Crystal  Space group  Case  Method  Remark  Result  measured
Ge2 Si1 Sn1  I212121, No. 24  -  DFT (PBEsol)  -  density 4.905 g/cm³; mean distance to the nearest neighbour 2.474 Å; lattice constant a 5.835 Å; lattice constant b 5.838 Å; lattice constant c 11.61 Å; mean distance from Ge to its 4 nearest neighbours 2.491 Å  -
beta-TaNO  P21/c  (001) surface, 7.7 Å film  DFT (PBEsol)  doubtful: it includes the strain energy of another functional's geometry  surface energy 1.89 J/m2  -
C3 Pb1 Si3 Sn1  Pm, No. 6  -  DFT (PBE)  -  density of states within about 0.4 eV of the Fermi level 0.247 states/eV per atom  -
fluorite calcium difluoride(1 1 1) slab  -  film thickness 12.7 Å  DFT (PBE)  -  ionization energy 8.05 eV  CaF2 (Fm-3m): ionisation energy = 11.96 eV (printed as work function, counted from valence band top)
Al1 Zr3  -  (111)-oriented slab, thickness ≈ 8 Å, Mg substituted for the outermost Al  DFT (PBEsol)  -  work function 4.14 eV  -
Zr3C2N  P6322  (10-10) surface, 14.6 Å film  r2SCAN+SOC  -  work function 3.36 eV  -
HfTi2N3  Immm  -  DFT (PBEsol)  -  density 8.691 g/cm³; mean distance to the nearest neighbour 2.126 Å; lattice constant a 3.055 Å; lattice constant b 4.319 Å; lattice constant c 9.160 Å; mean distance from Hf to its 6 nearest neighbours 2.177 Å  -
molybdenum triselenide  P4/ncc, No. 130  -  PBE+D3(BJ)  -  formation energy -0.12 eV/atom  -
Si1 Zr3(1 1 0) slab  P42/n, No. 86  film thickness 7.7 Å  DFT (PBEsol)  -  density of states within about 0.2 eV of the Fermi level 1.062 states/eV per atom  -
MgSn2GeO4  Pm  sheet, 2 layers  PBEsol0  -  computed band gap 2.90 eV  -
C40 vanadium disilicide(0001) slab  P6422, No. 181  film thickness 10.5 Å  BLYP  -  work function 3.56 eV  VSi2 (P6222): work function = 3.2 eV (298 K)
Fe2 Ni9 Pt1  P-3m1, No. 164  -  LAK  doubtful: it includes the strain energy of another functional's geometry  formation energy -0.11 eV/atom  -